First-principles data

At the GGA-PBE level, NdFeO$_3$ [Pm$\bar{3}$m, No. 221] (P = 15 GPa) (remark: not the ground state) shows a net magnetic moment of 0.63 μB/atom.